Calculated properties

[r²SCAN] TaHfBa2O6 [P4/mmm]: volumetric mass density = 8.58 g/cm^3, energy above the convex hull of competing phases = 36 meV atom⁻¹, cohesion energy = 6.93 eV per atom, DOS(EF) = 0.20 per eV per atom